Crystal	Method	Remark	Result
Nb_1 on Cu(100)	RPBE	the same calculation in r2SCAN+rVV10 missed its lab check on barriers	adatom migration barrier for hopping in the most favourable direction 0.527 eV; energy barrier for the exchange mechanism with a surface atom 0.549 eV
a single Co adatom on monolayer WS2 under 1.5% of biaxial tension	r2SCAN+rVV10	this method missed its lab check on barriers	adatom migration barrier for hopping in the most favourable direction 0.822 eV
isolated Mn adatom on W(110) under 3% biaxial compressive strain	RPBE	not checked against measurements	adatom migration barrier for hopping in the most favourable direction 0.336 eV
individual Mn atom on an uncovered ZrN(100) substrate	r2SCAN+rVV10	this method missed its lab check on barriers; the program warned about an electronic state	adatom migration barrier for hopping in the most favourable direction 0.621 eV
Mg single adatom on anatase TiO₂ (101), no adsorbates	HSE06//r2SCAN+rVV10	the same calculation in r2SCAN+rVV10 missed its lab check on barriers; the adatom is metastable, as it's lower once it enters or rearranges the surface; it may sink or react before it hops; it lies within the top layers, so is no ordinary adatom; the program warned about an electronic state; assumes that the spin changes freely along the path	adatom migration barrier for hopping in the most favourable direction 1.516 eV; hopping barrier in the direction with the second-lowest diffusion barrier 2.269 eV
a single Cr adatom on bare GaN(10-10)	rev-vdW-DF2	the same calculation in r2SCAN+rVV10 missed its lab check on barriers; the adatom is metastable, as it's lower once it enters or rearranges the surface; assumes that the spin changes freely along the path	adatom migration barrier for hopping in the most favourable direction 0.332 eV; hopping barrier in the direction with the second-lowest diffusion barrier 1.372 eV
single Co adatom on Mo(110) with Sb in a quarter of its top layer	GGA-PBEsol	not checked against measurements; the adatom is metastable, as it's lower once it enters or rearranges the surface; functionals disagree on its spin; the added element's arrangement is assumed	adatom migration barrier for hopping in the most favourable direction 0.949 eV
isolated Au adatom on Ru(0001) under 1.5% biaxial compressive strain	GGA-PBEsol	not checked against measurements	adatom migration barrier for hopping in the most favourable direction 0.108 eV
Ti_1 on Pd(111)	RPBE	the same calculation in r2SCAN+rVV10 missed its lab check on barriers; the program warned about an electronic state; the slab's magnetism may be an artefact	adatom migration barrier for hopping in the most favourable direction 0.127 eV
lone Zn adatom on the H-terminated 4H-SiC(0001) surface, one H per top-layer Si	r2SCAN+rVV10	this method missed its lab check on barriers; a barrier under about 0.01 eV isn't resolved	adatom migration barrier for hopping in the most favourable direction 0.003 eV
a single Ge adatom on Re(0001)	GGA-PBEsol	the same calculation in r2SCAN+rVV10 missed its lab check on barriers	adatom migration barrier for hopping in the most favourable direction 0.168 eV
a single B adatom on monolayer 1T-SnS2	HSE06//r2SCAN+rVV10	the same calculation in r2SCAN+rVV10 missed its lab check on barriers; the program warned about an electronic state; may depend on the cell and k-mesh	adatom migration barrier for hopping in the most favourable direction 2.299 eV
isolated W adatom on Pt(111) under 1.5% biaxial compressive strain	GGA-PBEsol	not checked against measurements	adatom migration barrier for hopping in the most favourable direction 0.267 eV; energy barrier for the exchange mechanism with a surface atom 1.190 eV
single Ge adatom on Ge(100)-(2×1), with one H on each dimer atom	HSE06//r2SCAN+rVV10	the same calculation in r2SCAN+rVV10 missed its lab check on barriers	adatom migration barrier for hopping in the most favourable direction 1.109 eV; hopping barrier in the direction with the second-lowest diffusion barrier 1.472 eV
N_1 on Au(111)	RPBE	the same calculation in r2SCAN+rVV10 missed its lab check on barriers	adatom migration barrier for hopping in the most favourable direction 0.599 eV
a single Os adatom on graphene	rev-vdW-DF2	the same calculation in r2SCAN+rVV10 missed its lab check on barriers	adatom migration barrier for hopping in the most favourable direction 0.417 eV
single adatom of Re on a one-layer-thick MoTe₂ sheet	GGA-PBEsol	the same calculation in r2SCAN+rVV10 missed its lab check on barriers; the adatom is metastable, as it's lower once it enters or rearranges the surface; it may sink or react before it hops; assumes that the spin changes freely along the path	adatom migration barrier for hopping in the most favourable direction 1.129 eV
B_1 on Ni(100)	r2SCAN+rVV10	this method missed its lab check on barriers	adatom migration barrier for hopping in the most favourable direction 1.037 eV
a single V adatom on Rh(100)	RPBE	the same calculation in r2SCAN+rVV10 missed its lab check on barriers	adatom migration barrier for hopping in the most favourable direction 0.843 eV; energy barrier for the exchange mechanism with a surface atom 0.747 eV
single adatom of In on a one-layer-thick MoSe₂ sheet	GGA-PBEsol	the same calculation in r2SCAN+rVV10 missed its lab check on barriers	adatom migration barrier for hopping in the most favourable direction 0.106 eV
a single Co adatom on Ag(111) under 1.5% of biaxial compression	r2SCAN+rVV10	not checked against measurements	adatom migration barrier for hopping in the most favourable direction 0.052 eV
a single Ag adatom on monolayer WSe2 under 3% of biaxial tension	r2SCAN+rVV10	this method missed its lab check on barriers	adatom migration barrier for hopping in the most favourable direction 0.069 eV
single Co atom adsorbed on a pseudomorphic W bilayer on Ta(110)	r2SCAN+rVV10	not checked against measurements; the added element's arrangement is assumed	adatom migration barrier for hopping in the most favourable direction 0.594 eV
a single N adatom on bare RuO2(110)	r2SCAN+rVV10	this method missed its lab check on barriers; the adatom is metastable, as it's lower once it enters or rearranges the surface; the slab's magnetism may be an artefact	adatom migration barrier for hopping in the most favourable direction 1.592 eV; hopping barrier in the direction with the second-lowest diffusion barrier 1.689 eV